DFT results

According to r2SCAN, rhombohedral Ir4ZnAl3 in R-3m, No. 166 has a resistivity times mean free path along worst axis of 20.0 ×10⁻¹⁶ Ω m².
According to r2SCAN+rVV10, rhombohedral ordered HgTe0.75S0.25 in R3m, No. 160 has a plasma frequency of 0.29 eV, a rms Fermi velocity of 2.06 ×10⁵ m/s, a lowest plasma frequency of 0.19 eV and a highest plasma frequency of 0.33 eV.
At the r2SCAN level, tetragonal CaAuGa5 in P4/mmm, No. 123 shows an electrons per atom (filled shells, Au 5d) of 9.4, a band centre from the Fermi level (filled shells, Au 5d) of -6.10 eV, an electrons per atom (filled shells, Ga 4s) of 1.3, a band centre from the Fermi level (filled shells, Ga 4s) of -6.10 eV, an electrons per atom (filled shells, Ga 4p) of 2.1 and a band centre from the Fermi level (filled shells, Ga 4p) of -3.59 eV.
According to r2SCAN, cubic TaSi in P213, No. 198 has a volume of 15.8 Å³/atom.
At the r2SCAN level, rhombohedral Cr6GaAs in R-3, No. 148 shows a log moment slope with log volume of 0.95 and a hydrostatic bulk modulus of 86.9 GPa.
At the r2SCAN level, tetragonal ordered Rb0.5Na0.5N2 in I41/amd, No. 141 shows a mean Bader basin volume (Rb) of 25.6 Å³, a mean Bader basin volume (Na) of 8.7 Å³ and a mean Bader basin volume (N) of 17.5 Å³.
At the r2SCAN level, rhombohedral AuSnSe2 in R-3m, No. 166 shows a plasma frequency of 5.58 eV, a rms Fermi velocity of 11.5 ×10⁵ m/s, a resistivity times mean free path of 18.6 ×10⁻¹⁶ Ω m², a lowest plasma frequency of 5.31 eV, a highest plasma frequency of 5.71 eV and a resistivity times mean free path along best axis of 17.8 ×10⁻¹⁶ Ω m².
According to r2SCAN shifted to the HSE06 gap, rhombohedral Na2TlPuF6 in R3, No. 146 has a refractive index at long wavelengths of 1.55, an electronic permittivity of 2.41, a refractive index at 589 nm of 1.57, a birefringence at long wavelengths of 0.009, a birefringence at 589 nm of 0.009 and a Abbe number of 55.